Simulation summary

Task: estimate the r2SCAN result for an In atom (bonded to 4 O; 3.43 Å from the defect) at an O vacancy (charge 0; the missing O was bonded to 4 Zn; nearest metals Zn at 1.7 Å, Zn at 1.8 Å, Zn at 2.0 Å, Zn at 2.1 Å and Zn at 2.8 Å) in a-In–Ga–Zn–O with cation ratio In:Ga:Zn = 1:1:4 (remark: not checked against measurements; a learned potential made the glass; with the core hole its sign may differ).
Answer: initial-state In 1s binding-energy shift (relative to its element's mean in the defect-free film) -0.02 eV and initial-state In 1s binding-energy shift (relative to the same atom without the defect) 0.01 eV

Task: estimate the r2SCAN result for an In atom (bonded to 5 O; 3.93 Å from the defect) at an O vacancy holding one H (charge -1; as H on metal; the missing O was bonded to 1 In, 1 Ga and 2 Zn; nearest metals Ga at 1.7 Å, Zn at 2.1 Å, In at 2.5 Å, Zn at 2.9 Å and Zn at 3.5 Å) in amorphous In-Ga-Zn oxide (In:Ga:Zn = 4:2:3) (remark: not checked against measurements; a learned potential made the glass; it may ionize in a larger cell; metals trap two of the electrons, and in HSE06 such forms are almost never as stable as charge +1; without the cell's charged background, about 0.2 eV higher per unit of positive charge; with the core hole its sign may differ).
Answer: initial-state In 1s binding-energy shift (relative to its element's mean in the defect-free film) 0.36 eV and initial-state In 1s binding-energy shift (relative to the same atom without the defect) 0.19 eV